DFT results

At the scalar-relativistic r2SCAN level, the Ru + Au system (two neutral atoms in free space) (lowest-energy spin-unrestricted solution found) shows a difference between the numbers of majority- and minority-spin electrons at 1.6 Å of 3, a difference between the numbers of majority- and minority-spin electrons at 1.8 Å of 3, a difference between the numbers of majority- and minority-spin electrons at 2 Å of 3, a difference between the numbers of majority- and minority-spin electrons at 2.2 Å of 3 and a difference between the numbers of majority- and minority-spin electrons at 2.4 Å of 3. According to scalar-relativistic r2SCAN, the Li + Te system (two neutral atoms in free space) (lowest-energy spin-unrestricted solution found) has a difference between the numbers of majority- and minority-spin electrons at 0.35 Å of 1, a difference between the numbers of majority- and minority-spin electrons at 0.4 Å of 1, a difference between the numbers of majority- and minority-spin electrons at 0.45 Å of 1, a difference between the numbers of majority- and minority-spin electrons at 0.5 Å of 1, a difference between the numbers of majority- and minority-spin electrons at 0.6 Å of 1 and a difference between the numbers of majority- and minority-spin electrons at 0.7 Å of 1. According to scalar-relativistic r2SCAN, the Mo + Pb system (two neutral atoms in free space) (lowest-energy spin-unrestricted solution found) (remark: spin-contaminated, so the true ground state's may differ) has a difference between the numbers of majority- and minority-spin electrons at 0.5 Å of 2, a difference between the numbers of majority- and minority-spin electrons at 2 Å of 4, a difference between the numbers of majority- and minority-spin electrons at 2.2 Å of 4, a difference between the numbers of majority- and minority-spin electrons at 2.4 Å of 4 and a difference between the numbers of majority- and minority-spin electrons at 2.6 Å of 4. According to scalar-relativistic r2SCAN, the Mn + Ni system (two neutral atoms in free space) (lowest-energy spin-unrestricted solution found) has a difference between the numbers of majority- and minority-spin electrons at 2 Å of 5. According to scalar-relativistic Hartree-Fock, the O + Rh system (two neutral atoms in free space) (lowest-energy spin-unrestricted solution found) (remark: unlike r2SCAN's) has a difference between the numbers of majority- and minority-spin electrons at 0.6 Å of 3, a difference between the numbers of majority- and minority-spin electrons at 0.7 Å of 3, a difference between the numbers of majority- and minority-spin electrons at 0.8 Å of 3, a difference between the numbers of majority- and minority-spin electrons at 0.9 Å of 3 and a difference between the numbers of majority- and minority-spin electrons at 1 Å of 3. At the scalar-relativistic MP2 level, the K + Br system (two neutral atoms in free space) (lowest-energy spin-unrestricted solution found) (remark: unlike r2SCAN's) shows a difference between the numbers of majority- and minority-spin electrons at 1.1 Å of 0.00. According to scalar-relativistic LDA, an isolated pair of neutral N and Y atoms (lowest electronic state found, spin-unrestricted) (remark: unlike r2SCAN's) has a difference between the numbers of majority- and minority-spin electrons at 0.8 Å of 0.00. According to scalar-relativistic r2SCAN, the Mo + Hf system (two neutral atoms in free space) (lowest-energy spin-unrestricted solution found) (remark: spin-contaminated, so the true ground state's may differ) has a difference between the numbers of majority- and minority-spin electrons at 2.2 Å of 2. At the scalar-relativistic CCSD(T) level, the V + Co system (two neutral atoms in free space) (lowest-energy spin-unrestricted solution found) (remark: unlike r2SCAN's) shows a difference between the numbers of majority- and minority-spin electrons at 1.8 Å of 0.00. At the scalar-relativistic CCSD(T) level, an isolated pair of neutral Zn and Y atoms (lowest electronic state found, spin-unrestricted) (remark: less sure, as one determinant describes the pair poorly; unlike r2SCAN's) shows a difference between the numbers of majority- and minority-spin electrons at 2.4 Å of 1. At the scalar-relativistic ωB97M-V level, an isolated pair of neutral As and Ta atoms (lowest electronic state found, spin-unrestricted) (remark: unlike r2SCAN's) shows a difference between the numbers of majority- and minority-spin electrons at 1 Å of 0.00, a difference between the numbers of majority- and minority-spin electrons at 1.3 Å of 2, a difference between the numbers of majority- and minority-spin electrons at 1.5 Å of 2 and a difference between the numbers of majority- and minority-spin electrons at 2.2 Å of 0.00. According to scalar-relativistic MP2, the Ti + Hg system (two neutral atoms in free space) (lowest-energy spin-unrestricted solution found) (remark: unlike r2SCAN's) has a difference between the numbers of majority- and minority-spin electrons at 2.6 Å of 2. According to scalar-relativistic PBE0, the Ta + Ir system (two neutral atoms in free space) (lowest-energy spin-unrestricted solution found) (remark: unlike r2SCAN's) has a difference between the numbers of majority- and minority-spin electrons at 0.45 Å of 0.00 and a difference between the numbers of majority- and minority-spin electrons at 1.6 Å of 2. At the scalar-relativistic MP2 level, the Na + Pd system (two neutral atoms in free space) (lowest-energy spin-unrestricted solution found) (remark: unlike r2SCAN's) shows a difference between the numbers of majority- and minority-spin electrons at 0.6 Å of 3. According to scalar-relativistic MP2, the C + Si system (two neutral atoms in free space) (lowest-energy spin-unrestricted solution found) (remark: less sure, as one determinant describes the pair poorly; unlike r2SCAN's) has a difference between the numbers of majority- and minority-spin electrons at 1.3 Å of 2. According to scalar-relativistic r2SCAN, the Mn + Zr system (two neutral atoms in free space) (lowest-energy spin-unrestricted solution found) (remark: spin-contaminated, so the true ground state's may differ) has a difference between the numbers of majority- and minority-spin electrons at 1.8 Å of 1 and a difference between the numbers of majority- and minority-spin electrons at 2 Å of 1. At the scalar-relativistic r2SCAN level, an isolated pair of neutral Ne and As atoms (lowest electronic state found, spin-unrestricted) shows a difference between the numbers of majority- and minority-spin electrons at 2.8 Å of 3, a difference between the numbers of majority- and minority-spin electrons at 3 Å of 3 and a difference between the numbers of majority- and minority-spin electrons at 3.25 Å of 3. According to scalar-relativistic LDA, the Fe + I system (two neutral atoms in free space) (lowest-energy spin-unrestricted solution found) (remark: unlike r2SCAN's) has a difference between the numbers of majority- and minority-spin electrons at 0.35 Å of 3. At the scalar-relativistic r2SCAN level, the Cr + Te system (two neutral atoms in free space) (lowest-energy spin-unrestricted solution found) (remark: spin-contaminated, so the true ground state's may differ) shows a difference between the numbers of majority- and minority-spin electrons at 0.3 Å of 0.00, a difference between the numbers of majority- and minority-spin electrons at 0.35 Å of 0.00, a difference between the numbers of majority- and minority-spin electrons at 2 Å of 4 and a difference between the numbers of majority- and minority-spin electrons at 2.2 Å of 4. At the scalar-relativistic r2SCAN level, the Mn + Tl system (two neutral atoms in free space) (lowest-energy spin-unrestricted solution found) (remark: spin-contaminated, so the true ground state's may differ) shows a difference between the numbers of majority- and minority-spin electrons at 2 Å of 4, a difference between the numbers of majority- and minority-spin electrons at 2.2 Å of 4, a difference between the numbers of majority- and minority-spin electrons at 2.4 Å of 4 and a difference between the numbers of majority- and minority-spin electrons at 2.6 Å of 4. At the scalar-relativistic Hartree-Fock level, the Cl + Ru system (two neutral atoms in free space) (lowest-energy spin-unrestricted solution found) (remark: unlike r2SCAN's) shows a difference between the numbers of majority- and minority-spin electrons at 2 Å of 5. According to scalar-relativistic ωB97M-V, the V + Y system (two neutral atoms in free space) (lowest-energy spin-unrestricted solution found) (remark: unlike r2SCAN's) has a difference between the numbers of majority- and minority-spin electrons at 1.2 Å of 2, a difference between the numbers of majority- and minority-spin electrons at 1.3 Å of 2, a difference between the numbers of majority- and minority-spin electrons at 1.4 Å of 2, a difference between the numbers of majority- and minority-spin electrons at 1.5 Å of 2, a difference between the numbers of majority- and minority-spin electrons at 1.6 Å of 2 and a difference between the numbers of majority- and minority-spin electrons at 2.2 Å of 6. At the scalar-relativistic r2SCAN level, the F + Au system (two neutral atoms in free space) (lowest-energy spin-unrestricted solution found) shows a difference between the numbers of majority- and minority-spin electrons at 0.6 Å of 0.00, a difference between the numbers of majority- and minority-spin electrons at 0.7 Å of 0.00, a difference between the numbers of majority- and minority-spin electrons at 0.8 Å of 0.00, a difference between the numbers of majority- and minority-spin electrons at 0.9 Å of 0.00, a difference between the numbers of majority- and minority-spin electrons at 1 Å of 0.00 and a difference between the numbers of majority- and minority-spin electrons at 1.1 Å of 0.00. At the scalar-relativistic MP2 level, the C + Hf system (two neutral atoms in free space) (lowest-energy spin-unrestricted solution found) (remark: unlike r2SCAN's) shows a difference between the numbers of majority- and minority-spin electrons at 0.25 Å of 2, a difference between the numbers of majority- and minority-spin electrons at 0.35 Å of 2, a difference between the numbers of majority- and minority-spin electrons at 0.6 Å of 2 and a difference between the numbers of majority- and minority-spin electrons at 1.2 Å of 2.